DFT results

Cd2HgSe2Te (11-20) surface [P3m1, trigonal], film 4.4 angstroms in thickness by DFT-HSE06 → valence band maximum below the vacuum level 5.96 eV
NiTaO4 (110) surface [I41md, tetragonal], film 9.3 angstroms in thickness by N12-SX → valence band maximum below the vacuum level 8.75 eV